p(2×2)-reconstructed clean Si(100) with buckled dimers, one impact of a neutral 25 eV Br atom, normally incident on a substrate at 0 K, aimed 0.1 Å off the outermost silicon atom, along a line 0.10 Å from top-layer silicon and 1.82 Å from silicon 1.4 Å beneath the top, depths from the outermost substrate atom, negative on the vacuum side | r²SCAN molecular dynamics (remark: one trajectory, not a mean) | depth of the impinging particle after 66.2 fs of simulation time: -0.20 Å | depth of the impinging particle after 102.8 fs of simulation time: 1.04 Å | depth of the impinging particle after 210.7 fs of simulation time: 1.85 Å | depth of the impinging particle after 314 fs of simulation time: 0.00 Å | depth of the impinging particle after 395 fs of simulation time: -0.91 Å
a Ge dangling bond (backed by three Ge) near the interface of GeO2 on Ge(001), 1.5 Å into the Ge from interface 2, total charge 0, reaction: Ge-H + HF → Ge-F + H2 | HISS (remark: one path at one site in one model; the reactants have a lower arrangement; not checked against measurements) | ΔE‡ (forward): 1.93 eV | reaction energy, ΔE: 0.13 eV
an antiparallel bilayer of H-WTe2 on SnS2 in AbC AcA stacking, sites lettered from the bottom, anions in capitals, strained to a common lattice | rev-vdW-DF2 (remark: not checked against measurements; rough, as the gap is nearly or fully closed) | calculated band gap Eg: 0.1 eV
metathesis reaction NbI₅ + BCl₃ → NbClI₄ + BCl₂I in the gas phase | PBE0-D3(BJ)//ωB97X-D3(BJ) (remark: not checked against measurements) | enthalpy of the singlet transition state for step 1 of 2 relative to the separated reactants at 298 K: 1.0 kJ/mol
4H-silicon carbide in P6₃mc, complex formed by antisite C on the Si sublattice and a Mg substitutional on Si, 4H polytype, charge -2, C1 symmetry, local vibrational mode: the highest of 4, mostly of atoms other than the defect's C, in a phonon gap | PBEsol at r²SCAN's lattice (remark: its lab check passed, but had no case like this) | harmonic wavenumber ν̃: 713 cm^-1
a shorted capacitor of polar (Pca21) Hf0.5Zr0.5O2 (001) between Ti-ended TiN(111) electrodes, 8 cation planes thick, ordered alloy, rock-salt TiN strained to fit the film, abrupt single-domain model, polarization counted from cubic fluorite, with Ti in place of all the outermost cations at its top interface, at the bottom electrode | LDA on r²SCAN+rVV10 geometries (remark: the same calculation in r2SCAN+rVV10 missed its lab check; sensitive to spin; electrons in the film probably pin an interface's barrier; includes any change in the interface's bonding) | electron barrier change ΔΦn upon polarization switching (away from the electrode minus toward it): 0.41 eV
non-crystalline SiO₂ with 1 mol of OH per 6 mol of Si (simulation cell Si₃₆O₇₅H₆), reaction Si-O + HBr → Si-Br + H-O of one molecule with one Si-O bond, one 1.59 Å bond taken as typical, in a 172° Si–O–Si linkage with 4 O on the attacked Si and 2 Si on the leaving-group O, once the product has formed | r²SCAN+rVV10 (remark: the glass is a bond-switching model; the attacked bond doesn't fully break) | net atomic charge on the attacked Si (Bader): 3.18 e | atoms-in-molecules (AIM) net charge of the leaving oxygen: -1.53 e | net atomic charge of the molecule's Br from Bader analysis: -0.66 e | transferred-H Bader charge: 0.69 e
decomposition of chemisorbed or physisorbed CH₂CHCHCO to surface-bound CH₂CCHCO and H on Al/Ru-terminated RuAl(110) | rev-vdW-DF2 (remark: not checked against measurements) | surface reaction energy ΔE, each adsorbate in its own cell: -0.02 eV
amorphous In-Ga-Zn oxide (In:Ga:Zn = 1:3:6), O atom (bonded to 2 Ga and 2 Zn; 2.83 Å from the defect) at interstitial H (charge -1; as H on metal; nearest metals Zn at 1.7 Å, Ga at 1.9 Å, Zn at 2.1 Å, Ga at 2.4 Å and Zn at 2.9 Å) | HSE06 on r²SCAN geometries (remark: such values missed their lab check; a learned potential made the glass; usually not the lowest form at this charge) | C_Q(¹⁷O): -3.78 MHz
Ga-N cleavage by aqueous acetic acid in a Ga(OH)₂(H₂O)-NHGa(OH)₂(H₂O) cluster representing GaN, with 3 extra explicit water molecules and 1 M etchant, route where the new group first attaches to the metal | ωB97M-V/SMD//B3LYP-D4 (remark: this method missed its lab check; the metal has fewer neighbors than in many solids, so may react far more easily than its film; the metal may hold too few waters; ωB97M-V's barriers on metals are below measured ones; forms with a further bridge, which can be much lower, were left out) | ΔE‡_elec(gas) contribution to ΔG‡ (25 °C): 52.0 kJ/mol | implicit solvation contribution to the free energy barrier at 25 °C: -1.3 kJ/mol | ΔZPE term of the free-energy barrier ΔG‡ at 25 °C: -2.8 kJ/mol | thermal enthalpy contribution to the Gibbs free energy of activation at 25 °C: -3.6 kJ/mol | -TΔS term in the Gibbs free energy barrier at 25 °C: 10.1 kJ/mol
SiO2 on relaxed Si0.75Ge0.25(001), O atom (bonded to 2 Si at 1.62 to 1.68 Å with an angle of 116°; 3.0 Å from the defect's centre; 0.4 Å into the amorphous SiO2 from the interface) at a Ge dangling bond (backed by two Si and one Ge) (charge 0; spin moment 1 μB; 1.4 Å into the Si0.75Ge0.25 from the interface) in a stack | r²SCAN ΔSCF on HSE06 geometries (remark: atoms' shifts narrowly missed their lab check; one small model of the interface; the alloy is an ordered stand-in; the mean of any spin-split line) | O 1s binding energy shift with respect to the same atom without the defect: -0.03 eV
O vacancy with added H near the interface of monoclinic HfO₂(001) on amorphous SiO₂, 2.0 Å from interface 1 on the amorphous SiO₂ side | DFT (r2SCAN) (remark: one site in one model; a nearby site is lower; a lower state of another sort isn't counted; includes a wider rearrangement of the stack; not checked against measurements) | binding energy (positive if bound) relative to interstitial H 3.2 Å into the amorphous SiO2 (Fermi level at the CBM of monoclinic HfO2): 1.58 eV
SiH₂I on the Ni-terminated (100) surface of δ-Ni₂Si (axes b < a < c) bearing 2.9 CH₂CHCH₂ species per nm², simulation cell of 1.05 nm² in the surface plane | rev-vdW-DF2 (remark: this method missed its lab check on clean surfaces) | formation energy E_f with respect to gaseous SiH₄, HI and H₂: -1.89 eV
NH adsorbed on the clean m-HfO₂(1̄11) surface, molecularly adsorbed at 0.76 per nm² | r²SCAN+rVV10 | net Bader charge of the adsorbate: -0.40 e | vacuum-level change caused by the adsorbate: -0.27 eV | absolute net spin population of the adsorbate from Hirshfeld analysis: 0.00 μ_B
the reaction CCHCHCHCHC* → 2 CHCHC* on Si-terminated Mo5Si3(110) | optB88-vdW//rev-vdW-DF2 (remark: not checked against measurements) | surface reaction energy ΔE, each adsorbate in its own cell: 0.66 eV
CuAu-ordered AlGaAs₂ in P4̄m2, Re substitutional on Ga, atomically ordered alloy | hybrid DFT (HSE06) (remark: a charge may not be stable) | maximum stable charge state, q_max: 2 e | lowest stable net charge: -1 e
Y- and H-doped o-Hf₀.₅Zr₀.₅O₂ (Pca2₁), Y on 6.25% of cation sites and H on 3.12% of anion sites, zero external stress, one special quasi-random Hf₁₅Zr₁₅Y₂O₆₂H₂ cell, domain-wall-free switching with interchange of the spacer and polar layers | HSE06 on r²SCAN+rVV10 geometries (remark: not checked against measurements; the band's highest image may be no saddle; may be too low, as this method's own top may lie elsewhere; another path to the same state is lower) | ferroelectric switching barrier: 46.4 meV per formula unit
amorphous Ga-Zn-O with Ga:Zn = 1:1, O atom (bonded to 1 Ga and 2 Zn; 3.56 Å from the defect) (the higher in coupling of 2 such) at an O vacancy holding one H (charge +1; as H on metal; the missing O was bonded to 2 Ga and 1 Zn; nearest metals Ga at 1.8 Å, Zn at 2.0 Å, Ga at 2.8 Å, Ga at 3.5 Å and Ga at 3.6 Å) | DFT (r2SCAN) (remark: such values missed their lab check; a learned potential made the glass) | C_Q(¹⁷O): 4.96 MHz | electric field gradient asymmetry parameter: 0.43
MoI₄ adsorbed on B-precovered Mo(110) with 23.2 B atoms per nm², simulation cell of 1.12 nm² in the surface plane | optB88-vdW//rev-vdW-DF2 (remark: the same calculation in rev-vdW-DF2 missed its lab check on clean surfaces) | adsorption energy E_ads (negative = bound): -4.00 eV
decomposition of chemisorbed or physisorbed CH₃CH(CH₃)N to surface-bound CH₃CH(CH₂)N and H on Co/Si-terminated CoSi₂(110) | r²SCAN+rVV10//rev-vdW-DF2 (remark: not checked against measurements) | surface reaction energy ΔE, each adsorbate in its own cell: 0.17 eV
GaAs(110) surface carrying 13.3 adsorbed oxygen atoms per nm², with no adsorbates beforehand, lateral cell area of 1.35 nm² | r²SCAN+rVV10 (remark: a rebuilt layer, which a real surface needn't reach) | broken backbonds per supercell: 18
O vacancy with 2 added F atoms near the amorphous HfO₂/amorphous InGaZnO₄ interface, 2.0 Å from interface 2 on the amorphous InGaZnO₄ side | hybrid DFT (HSE06) (remark: one site in one model; shallow levels aren't counted; the defect moves or rebonds away from this site) | stable charge state at the VBM of amorphous InGaZnO₄: 2 e | equilibrium charge state at EF = EC in a-InGaZnO₄: 0.00 e
gas-phase dissociation WOCl4(thf)⁺ → WCl4(thf)⁺ + O, thf: tetrahydrofuran | ωB97M-V//ωB97X-D3(BJ) (remark: not checked against measurements) | 0 K dissociation energy: 3.50 eV
reaction of adsorbed RhCl(CO)₂ with adsorbed BH₂ to form adsorbed Rh(CO)₂ and BH₂Cl on Rh(100) | harmonic transition-state theory on r²SCAN+rVV10//rev-vdW-DF2 (remark: the same calculation in rev-vdW-DF2 missed its lab check on barriers; only an estimate, as no saddle converged; further bonds break past the saddle) | log10 of the forward rate constant in s⁻¹ at 200 °C, per site at unit coverages: -1.8 | log10 of the forward rate constant in s⁻¹ at 300 °C, per site at unit coverages: 0.8 | log10 of the forward rate constant in s⁻¹ at 400 °C, per site at unit coverages: 2.6 | log10 kb (s⁻¹ per site, unit coverages) at 300 °C: 10.3